Computed values

Formula & Space group & Method & Remark & Mixing energy relative to CdCo$_{2}$O$_{4}$ and MgCo$_{2}$O$_{4}$ in the Fd$\bar{3}$m structure [meV atom⁻¹] \\
\hline
ordered Mg$_{0.5}$Cd$_{0.5}$Co$_{2}$O$_{4}$ & F$\bar{4}$3m & HSE06 & doubtful: it includes the strain energy of another functional's geometry & 16.33 \\